Crystal & Case & Theory & Remark & Result \\
\hline
a 3-atom Zn cluster on a free monolayer of MoS2, with one top S in 16 missing & lowest form found, unreacted with the surface & GGA-PBEsol & the same calculation in r2SCAN+rVV10 missed its lab check; each separated part has a vacancy of its own & energy gain per atom on clustering of isolated adatoms (positive if clustering is favorable) -0.06 eV; detachment energy of one atom to an isolated adatom -0.18 eV \\
Mg ad-cluster of 4 atoms on Cu(100) & lowest-energy isomer identified, without surface reaction & r2SCAN+rVV10 & this method missed its lab check & energy gain per atom on clustering of isolated adatoms (positive if clustering is favorable) 0.09 eV; energy per atom relative to the bulk metal -0.32 eV; E_b = (E_slab + n E_atom − E_cluster/slab)/n 2.13 eV; E_frag (2 + 2 atoms, fragments adsorbed) 0.09 eV \\
a 3-atom Sn cluster on bare TiC(100) & lowest form found, unreacted with the surface & RPBE & the same calculation in r2SCAN+rVV10 missed its lab check & energy gain per atom on clustering of isolated adatoms (positive if clustering is favorable) 0.77 eV; detachment energy of one atom to an isolated adatom 1.12 eV; E_b = (E_slab + n E_atom − E_cluster/slab)/n 2.92 eV \\
a 3-atom Pd cluster on bare NiAl(110) & lowest form found, unreacted with the surface & RPBE & the same calculation in r2SCAN+rVV10 missed its lab check & energy gain per atom on clustering of isolated adatoms (positive if clustering is favorable) 0.06 eV; detachment energy of one atom to an isolated adatom 0.08 eV; E_b = (E_slab + n E_atom − E_cluster/slab)/n 3.25 eV \\
Mo4 adsorbed on single-layer 1T-SnS₂ & lowest-energy isomer identified, without surface reaction & HSE06+D3(BJ)//r2SCAN+rVV10 & the same calculation in r2SCAN+rVV10 missed its lab check; rests on an intact structure that is metastable against reacting with the surface & energy gain per atom on clustering of isolated adatoms (positive if clustering is favorable) -0.42 eV \\
Al_5 on hydroxylated m-HfO₂(-111) (2.3 terminal and 2.3 bridging OH groups per nm²) & lowest-energy isomer identified, without surface reaction & GGA-PBEsol & the same calculation in r2SCAN+rVV10 missed its lab check & energy gain per atom on clustering of isolated adatoms (positive if clustering is favorable) 0.47 eV; detachment energy of one atom to an isolated adatom 0.63 eV; energy per atom relative to the bulk metal 1.04 eV; E_b = (E_slab + n E_atom − E_cluster/slab)/n 2.77 eV \\
3-atom Sb nanocluster on Mo(110) with O occupying threefold hollows in a (2×1) superstructure at 50% of a monolayer & lowest-energy isomer located, incl. any surface reaction & GGA-PBEsol & the same calculation in r2SCAN+rVV10 missed its lab check; it reacts with the surface, and a lower structure may well be missing & energy gain per atom on clustering of isolated adatoms (positive if clustering is favorable) 0.44 eV; E_b = (E_slab + n E_atom − E_cluster/slab)/n 4.03 eV \\
a 5-atom Sb cluster on α-cristobalite SiO2(101) with 2.4 OSiMe3 and 2.4 OH per nm² & lowest form found, unreacted with the surface & GGA-PBEsol & the same calculation in r2SCAN+rVV10 missed its lab check; an atom lies within the surface; includes the cost of raising sunken adatoms to the surface & energy gain per atom on clustering of isolated adatoms (positive if clustering is favorable) 2.46 eV \\
Bi_3 on bare Si(100)-p(2×2) featuring buckled surface dimers, no passivation & lowest-energy isomer identified, without surface reaction & r2SCAN+rVV10 & this method missed its lab check & energy gain per atom on clustering of isolated adatoms (positive if clustering is favorable) 0.52 eV; detachment energy of one atom to an isolated adatom 0.15 eV; E_b = (E_slab + n E_atom − E_cluster/slab)/n 3.25 eV \\
clean m-ZrO₂(-111) surface with an adsorbed Rh_3 cluster & lowest-energy isomer identified, without surface reaction & rev-vdW-DF2 & the same calculation in r2SCAN+rVV10 missed its lab check; rests on an intact structure that is metastable against reacting with the surface & energy gain per atom on clustering of isolated adatoms (positive if clustering is favorable) 0.79 eV; detachment energy of one atom to an isolated adatom 0.91 eV \\
Mn_3 cluster on the clean RuAl(110) surface & lowest-energy isomer identified, without surface reaction & r2SCAN+rVV10 & this method missed its lab check; the program warned about an electronic state; the slab's magnetism may be an artefact & energy gain per atom on clustering of isolated adatoms (positive if clustering is favorable) 0.14 eV; detachment energy of one atom to an isolated adatom 0.18 eV; E_b = (E_slab + n E_atom − E_cluster/slab)/n 3.63 eV \\
Al_2 cluster on the clean GaN(10-10) surface & lowest-energy isomer identified, without surface reaction & HSE06+D3(BJ)//r2SCAN+rVV10 & the same calculation in r2SCAN+rVV10 missed its lab check; the intact adatom is only metastable & energy gain per atom on clustering of isolated adatoms (positive if clustering is favorable) 0.33 eV; detachment energy of one atom to an isolated adatom 0.66 eV \\